DFT results

HSE06 gives an O vacancy near the interface of orthorhombic Hf0.5Zr0.5O2(100) on amorphous SiO2 (5.9 Å into the orthorhombic Hf0.5Zr0.5O2 from interface 1, at a site bonded to 1 Hf + 2 Zr) (remark: one site in one model; this method missed its lab check) an isotropic hyperfine coupling constant A_iso of the 91Zr nucleus with the most spin density, charge state +1 of -122.6 MHz.
HSE06 predicts that O vacancy in the vicinity of the a-Al2O3/a-ZrO2 interface (3.1 Å from interface 2 in a-ZrO2, coordinated by 2 Zr) (remark: one site in one model; this method missed its lab check) has an isotropic hyperfine coupling constant A_iso of the 91Zr nucleus with the most spin density, charge state +1 of -121.4 MHz.